DFT results

KLi6TaO6 in R-3m, T = 600 K / DFT-r2SCAN / frequency ω at which the normalized cumulative κL reaches 50%: 75 cm^-1 / frequency ω at which the normalized cumulative κL reaches 90%: 359 cm^-1
Sn2B2O5 in P1, electrons / r2SCAN + SOC / thermoelectric power (TEP) at 300 K with doping of 1e+18 per cubic centimetre: -541 uV/K / thermoelectric power (TEP) at 300 K with doping of 1e+19 per cubic centimetre: -344 uV/K / thermoelectric power (TEP) at 300 K with doping of 1e+20 per cubic centimetre: -162 uV/K / thermoelectric power (TEP) at 300 K with doping of 1e+21 per cubic centimetre: -51 uV/K